Simulation summary

tetragonal strontium titanate (space group I4/mcm), Mo atom occupying a Ti lattice site (Mo<sub>Ti</sub>), charge +1, spin 1/2, about C1 symmetry, nucleus: Ti with 6 O at 1.89 to 2.02 Å, 3.92 Å from the atom with the most spin / hybrid DFT (HSE06) (remark: some of the distortion may be the host's own) / spin-up minus spin-down electron count in the atom's Voronoi cell: 0.022 electrons / integrated d spin density inside the atomic PAW sphere: 0.022 electrons
Mo on the Ti sublattice at the (131) twin in C54 TiSi<sub>2</sub>, 1.37 solute atoms per nm², with a the shortest axis and c the longest / DFT (r2SCAN) (remark: the solute's site lies off the boundary plane) / minimum Mo-Si distance: 2.54 angstrom / minimum Mo-Ti distance: 3.16 angstrom / Bader charge on the molybdenum solute: 0.23 e / GB expansion along the plane normal, referenced to the clean GB: -0.02 angstrom
a-InGaZnO (In:Ga:Zn = 1:2:1), 18 In atoms, defect-free, quenched sample 5 / DFT (r2SCAN) (remark: not checked against measurements; a learned potential made the glass) / atom-to-atom spread (1σ) of the initial-state In 1s shift: 0.30 eV / min. In 1s ΔE<sub>B</sub> (initial state, vs. mean): -0.49 eV / largest positive deviation of the initial-state In 1s core-electron binding energy (CEBE) from its mean over the atoms: 0.47 eV
substrate-free 1L-TiS<sub>3</sub> with one adsorbed H atom / dielectric-dependent range-separated hybrid r2SCAN (remark: depends on the cell's size; the same atoms are lower as another defect; such values missed their lab check) / transition level ε(+/0) measured from the VBM: 0.84 eV / transition level ε(+/0) measured down from the CBM: 0.67 eV / vacuum-referenced (+1/0) charge transition level: -5.19 eV
a-InGaZnO (In:Ga:Zn = 2:1:3), O atom (bonded to 3 In and 1 Zn at 2.01 to 2.25 Å), defect-free, quenched sample 4 / HSE06 on r2SCAN geometries (remark: such values missed their lab check; a learned potential made the glass) / NQCC C_Q for ¹⁷O: -3.15 MHz
bixbyite yttrium oxide, Pd diffusing interstitially, path: the lowest for long-range travel, charge 0 / DFT (PBEsol) (remark: a rival form or path lies close; not checked against measurements) / pressure derivative of the migration barrier, dE_m/dP: -3.1 Å3 / strain derivative of the migration barrier for biaxial strain in the (001) plane (tensile positive), minimum over orientations: 15 meV/% / rate of change of the diffusion barrier with equibiaxial tensile strain in the (001) plane, highest value over orientations: 38 meV/% / lower limit over orientations of the slope of hopping barrier versus tensile strain, uniaxial loading along [110]: 4 meV/% / (∂E<sub>m</sub>/∂ε)_max over orientations, uniaxial stress along [110], tension positive: 27 meV/%
α-quartz SiO2(0001) with 9.7 F per nm², etch step (*O)2SiF2 + CF3(g) → (*O)SiF2(CF3) + *O• (CF3• breaking the Si-O back bond, from the Si side), 1.44 nm² cell / r2SCAN+rVV10 / zero-point energy correction to the activation barrier, relative to the adsorbed state: -0.03 eV / change in zero-point energy from the separated reactants to the transition state: -0.02 eV / zero-point energy contribution to the adsorption energy prior to reaction: 0.02 eV / ZPE correction to the reaction energy (separated reactants → product): -0.01 eV
the aqueous cleavage of the Si-O bond of SiF3-OTi(OH)3 (a cluster model of a silicate of Ti) by HF, 3 further explicit waters, etchant at 1 mol/L, associative path / r2SCAN-D4/SMD//B3LYP-D4 (remark: this method missed its lab check; includes the metal's uptake of water; the metal may hold too few waters; forms with a further bridge, which can be much lower, were left out) / G<sub>rel</sub> of the reactant complex (RC) at 25 °C, with the infinitely separated reactants set to zero: 7.1 kJ/mol / Gibbs free energy of the first transition state (Si-F bond formation) relative to the separated reactants at 25 °C: 7.9 kJ/mol / relative free energy ΔG of the adduct IM1 at 25 °C (separated reactants taken as zero): -21.7 kJ/mol / free energy at 25 °C of the second activated complex (2 hydrogen transfers) relative to the sum of the individual reactant free energies: 20.8 kJ/mol / relative Gibbs energy of the adduct INT2 (25 °C, separated reactants as zero): 3.5 kJ/mol / Gibbs energy ΔG of transition state 3 (silicon–oxygen bond formation) at 25 °C with respect to the reactants at infinite separation: 6.0 kJ/mol
the (20-25)[1-210] symmetric tilt grain boundary in hcp Ti / LAK + Landauer transport (remark: the same calculation in r2SCAN missed its lab check) / AR: 1.51 fΩ m² / mean electron reflectivity: 49.0 % / ballistic Landauer conductance per unit area: 0.3252 ×10¹⁵ S/m²
Ru(0001) (clean), band of the umbrella of CH3 bonded to C (4 modes per cell) at the reacting site after the step SiH3(NiPr2) → SiH3* + NiPr2*, 1.0 nm² cell / DFT (PBEsol) (remark: such values missed their lab check in r2SCAN+rVV10; the product may have lower forms) / intensity-weighted mean harmonic frequency: 1312 cm-1
Mo(110) (clean surface), C atom (bonded to H, 2 C and Ni, and to Mo of the surface; one of 2 alike) of intact adsorbed NiCp2, coverage 0.89 per nm² / PBEsol ΔSCF on r2SCAN+rVV10 geometries (remark: not checked against measurements; partly dissociated, with a bond stretched by over 18%; at best metastable, as a reacted form is lower) / E<sub>B</sub>(C 1s) + Φ(adsorbate-free surface) − E<sub>B</sub>(C 1s of C bonded to 4 H in gas-phase CH<sub>4</sub>): -1.81 eV
the gas-phase oxidative addition CoCl2 + SiH2Cl2 → CoH(SiHCl2)Cl2 / CCSD(T)//ωB97X-D3(BJ) (remark: the same calculation in ωB97M-V missed its lab check on transition metals' reaction enthalpies; a species has a lower, rearranged form) / H(products) − H(reactants) at 298 K: 215.0 kJ/mol
RuAl (space group Pm-3m), P on Al's site near Al on Ru's site / DFT (PBEsol) (remark: not checked against measurements; may not be converged with the cell's size) / ΔE<sub>f</sub> relative to substitutional P on the Ru sublattice: -1.33 eV
freestanding (0001)-oriented film of wurtzite ZnO (P63mc, 7 cation layers thick), 2×2 cell, with 2 × (OH⁻ added on the positive face and H⁺ added on the negative face), doped with 1 Ca for Zn per 36 Å² cell, dopants in the outermost cation layer at the polarization's negative face / LDA on r2SCAN+rVV10 geometries (remark: not checked against measurements; sensitive to the arrangement of H) / doping-induced change in the vacuum level difference (positive polar surface minus negative polar surface): 0.03 eV
aluminum nitride (AlN) (space group P6<sub>3</sub>mc), Al primary knock-on atom (PKA), wurtzite structure, bonded to 4 N, 192-atom cell at 0 K, kicked about 3° off [10-10], 59° from pointing at a bonded neighbour, on a line that passes 0.5 Å from the N atom 3.6 Å ahead / r2SCAN molecular dynamics / max. PKA displacement (E<sub>PKA</sub> = 11.9 eV): 1.75 angstrom / max. PKA displacement (E<sub>PKA</sub> = 14.3 eV): 1.89 angstrom / max. PKA displacement (E<sub>PKA</sub> = 17.2 eV): 2.03 angstrom / max. PKA displacement (E<sub>PKA</sub> = 20.6 eV): 2.17 angstrom / max. PKA displacement (E<sub>PKA</sub> = 24.8 eV): 2.31 angstrom / max. PKA displacement (E<sub>PKA</sub> = 29.7 eV): 2.48 angstrom
shorted capacitor of tetragonal (P4mm) PbTiO<sub>3</sub> (001) on SrO-ended SrRuO<sub>3</sub>(001) and under Ir(001), 17 cation planes thick, ending in TiO2, cubic perovskite SrRuO3 and fcc Ir strained to fit the film, abrupt single-domain model, polarized away from the top interface / PBEsol on r2SCAN+rVV10 geometries (remark: not checked against measurements; carriers spilled into the film in r2SCAN+rVV10, so barriers and fields reflect a pinned band edge, not the interface) / electric field across the film thickness (negative when opposing the polarisation): -2.2 MV/cm
amorphous ternary oxide containing indium and gallium in a mole ratio of 1 to 5, O atom (bonded to 3 Ga at 1.81 to 2.03 Å), defect-free, quenched sample 5 / DFT (r2SCAN) (remark: such values missed their lab check; a learned potential made the glass) / NQCC C_Q for ¹⁷O: 4.66 MHz / quadrupole asymmetry parameter η: 0.29
acetylacetone (enol) adsorbed on Si(111), with one OH on each top Si atom, coverage 0.87 per nm², intact / rev-vdW-DF2//r2SCAN+rVV10 (remark: not checked against measurements; an idealized termination) / E<sub>ads</sub> (negative for stable adsorption): -0.76 eV
a-InGaZnO (In:Ga:Zn = 3:1:1), Zn atom (bonded to 3 O; to 4 O without the defect; 2.48 Å from the defect) at an O vacancy holding two H (charge +2; as one H on metal and a hydroxyl; the missing O was bonded to 3 In and 1 Zn; nearest metals In at 2.1 Å, In at 2.2 Å, Zn at 2.7 Å, In at 2.7 Å and Zn at 2.9 Å) / LAK on r2SCAN geometries (remark: such values missed their lab check; a learned potential made the glass) / nuclear quadrupole coupling constant C_Q of ⁶⁷Zn: 46.9 MHz
orthorhombic Hf0.5Zr0.5O2(100) on amorphous SiO2, O vacancy with added Cl (charge -1; 0.6 Å into the orthorhombic Hf0.5Zr0.5O2 from the interface; nearest its centre are Cl at 0.0 Å, Zr at 2.4 Å and Hf at 2.5 Å) in a stack / PBEsol on HSE06 geometries (remark: atoms' shifts narrowly missed their lab check; one small model of the interface; the alloy is an ordered stand-in) / initial-state shift in the 4f binding energy of one hafnium atom caused by the defect centered 2.8 Å away: 0.03 eV / defect-induced initial-state O 1s binding-energy shift averaged over 2 atoms 2.9 Å from the defect center (lower-valued of 2 site types at that distance): -0.23 eV / initial-state contribution to the defect-induced O 1s binding-energy shift ΔE<sub>B</sub> of an individual atom 2.9 Å from the defect center (algebraically higher of 2 distinct shifts at that distance): -0.08 eV / initial-state shift in the 2p binding energy of one silicon atom caused by the defect centered 2.9 Å away: -0.09 eV / defect-induced O 1s core-level binding energy shift (initial-state approximation, single atom at 3.0 Å from the defect centre, lower-valued of 2 groups there): -0.46 eV / initial-state contribution to the defect-induced O 1s binding-energy shift ΔE<sub>B</sub> of an individual atom 3.0 Å from the defect center (algebraically higher of 2 distinct shifts at that distance): -0.16 eV
short-circuited TiC(111)/ZnO(0001)/TiC(111) capacitor with a wurtzite film and C-terminated electrodes, 8 cation planes thick, rock-salt TiC strained to fit the film, abrupt single-domain model / r2SCAN+rVV10 (remark: this method missed its lab check; the electrode is strained by up to 5.7%; an electrode reconstructed; sensitive to the k-mesh; a band edge is near the Fermi level in r2SCAN+rVV10, so carriers may spill into the film; includes any change in the interface's bonding) / electron barrier change ΔΦ<sub>n</sub> upon polarization switching (away from the electrode minus toward it): -0.86 eV / λ<sub>eff</sub> of the electrode/film interface: -0.043 angstrom
polar orthorhombic (Pca21) HfO2 with Nd on 6.25% of the cation sites and compensating vacancies on 1.56% of the O sites, (111) film at +2% biaxial strain, one quasi-random Hf30Nd2O63 cell, lowest unconstrained path found for polarization reversal in 32 formula units / HSE06 on r2SCAN+rVV10 geometries (remark: not checked against measurements) / ferroelectric switching energy barrier: 43.6 meV per formula unit
2-atom rhodium cluster supported on β-Si<sub>3</sub>N<sub>4</sub>(10-10) bearing 4.5 NH<sub>2</sub> and 4.5 NH per square nanometre, lowest flat-lying form / r2SCAN+rVV10 (remark: may include a change of the surface itself; an atom lies within the surface) / shortest adsorbate–N(surface) distance: 2.16 angstrom / total Bader charge of the cluster: -0.25 e
monoclinic ZrO2 (space group P21/c), Ag on Zr's site, charge -2, spin 1/2, about C1 symmetry, nucleus: O with 2 Zr at 1.97 to 2.09 Å and 1 Ag at 2.08 Å, 2.08 Å from the atom with the most spin / DD-PBE0 on HSE06 geometries / ¹⁷O A<sub>iso</sub>: -53.5 MHz / electron–nuclear dipolar coupling constant T for ¹⁷O (A∥ = A<sub>iso</sub> + 2T): -17.7 MHz / ¹⁷O quadrupolar coupling constant C<sub>Q</sub>: -3.13 MHz / spin-up minus spin-down electron count in the atom's Voronoi cell: 0.106 electrons